Calculated properties

According to GGA-PBEsol, tetragonal intermetallic Y4Ag3Zn (space group P4/mmm) ((001) in-plane biaxial strain of +1%) has a theoretical VBM–CBM gap of 0.00 eV. At the r²SCAN level, orthorhombic intermetallic NiCuAl2 (space group Imm2) (+3% biaxial strain parallel to (001), zero out-of-plane strain) shows a theoretical VBM–CBM gap of 0.00 eV. When SiO2 (amorphous, fused silica) is measured, the band gap is 9.0 eV (298 K). According to SCAN, hexagonal SiO2 (space group P6_322) has a theoretical VBM–CBM gap of 6.08 eV. According to HSE, tetragonal intermetallic PtRh4 (space group I4/m) has a theoretical VBM–CBM gap of 0.00 eV. According to DFT-LDA, cubic intermetallic Mn7Sn (space group Fm-3m) has a theoretical VBM–CBM gap of 0.00 eV. At the HSE level, MnSn2TaO8 (space group Immm) shows a theoretical VBM–CBM gap of 2.30 eV. According to HSE, tetragonal W2N (tungsten nitride) (space group P4_2/mnm) has a theoretical VBM–CBM gap of 0.00 eV. Measurements on Cu0.75Ni0.25 (alloy, Fm-3m) find a band gap of 0 eV (metallic, no gap). According to WC, tetragonal intermetallic Cu3Ni (space group P4/mmm) has a theoretical VBM–CBM gap of 0.00 eV. At the HSE level, rhombohedral intermetallic Co4ZnGa3 (space group R-3m) shows a theoretical VBM–CBM gap of 0.00 eV. At the HSE06+D3 level, orthorhombic CSe (space group Pnma) shows a theoretical VBM–CBM gap of 4.19 eV. According to LDA (VWN), trigonal CaAt2 (space group P-3m1) ((0001) in-plane biaxial strain of +3%) has a theoretical VBM–CBM gap of 2.55 eV. According to r2SCAN50, GaSeCl (space group Pmmn) has a theoretical VBM–CBM gap of 3.62 eV. According to r²SCAN, trigonal TiMoTaC3 (titanium molybdenum tantalum carbide) (space group P3m1) has a theoretical VBM–CBM gap of 0.00 eV. According to HSE12s, Nb2MoCu (space group P4/mmm) has a theoretical VBM–CBM gap of 0.00 eV. According to r2SCAN+rVV10, rhombohedral Na2OsCl6 (sodium osmium chloride) (space group R-3) (remark: doubtful) has a theoretical VBM–CBM gap of 0.25 eV. At the r²SCAN level, rhombohedral intermetallic PtCo3Ni (space group R3m) (uniaxially strained by +0.75% along [010]) shows a theoretical VBM–CBM gap of 0.00 eV. At the GGA-PBEsol level, monoclinic PbTiGe2O7 (space group C2) shows a theoretical VBM–CBM gap of 2.29 eV. At the HSE level, antiperovskite Sr3GeO (space group Pnma) (under 2 GPa pressure) shows a theoretical VBM–CBM gap of 0.77 eV. At the HSE level, tetragonal CsK2MnO4 (cesium potassium manganese oxide) (space group I-42m) shows a theoretical VBM–CBM gap of 3.76 eV. At the HSE level, Ba2AgNiSb2 (space group P-6m2) shows a theoretical VBM–CBM gap of 0.00 eV. According to MS-PBEl, Ba2MgS2Br2 (space group I4/mmm) (+2.4% biaxial strain in the (001) plane) has a theoretical VBM–CBM gap of 3.13 eV. At the HSE level, trigonal W2TiMoSe8 (tungsten titanium molybdenum selenide) (space group P3m1) (remark: doubtful: the smearing may have much effect on the result) shows a theoretical VBM–CBM gap of 0.15 eV. According to HSEsol+SOC, orthorhombic Au8In2SnPbSb4 (space group Cmmm) (+3% shear deformation between [100] and [010]) has a theoretical VBM–CBM gap of 0.00 eV. At the HSE level, hexagonal intermetallic Zr6MnSn2 (space group P-62m) (under 8 GPa pressure) shows a theoretical VBM–CBM gap of 0.00 eV. At the GW (G0W0 from HSE06) level, monoclinic Zn2Sb2O7 (space group C2/m) (uniaxially strained by +1.2% along [001]) shows a theoretical VBM–CBM gap of 4.35 eV. According to DFT-LDA, orthorhombic intermetallic Nb2Ag (space group Cmmm) has a theoretical VBM–CBM gap of 0.00 eV. According to SCAN+rVV10, trigonal NbV5C3 (niobium vanadium carbide) (space group P31m) has a theoretical VBM–CBM gap of 0.00 eV. According to PBEsol+DMFT, orthorhombic CrFeH (chromium iron hydride) (space group Pmma) has a theoretical VBM–CBM gap of 0.00 eV. At the DFT-LDA level, tetragonal intermetallic Zr3MoCo2Cu2 (space group P4mm) (using the Ti3MoCo2Cu2 cell parameters) shows a theoretical VBM–CBM gap of 0.00 eV. At the r²SCAN level, monoclinic ordered Y2CoIn0.5Ga1.5 (space group Cm) (uniaxially strained by +3% along [010]) shows a theoretical VBM–CBM gap of 0.00 eV. Measurements on SrRuO3 (phase not stated) at ambient pressure find a band gap of 0 eV (metallic, no gap). At the HSE level, SrRuO3 (space group P63mc) (at 15 GPa) shows a theoretical VBM–CBM gap of 0.00 eV. According to HSE12s, cubic KHgBr3 (potassium mercury bromide) (space group Pm-3m) has a theoretical VBM–CBM gap of 0.00 eV.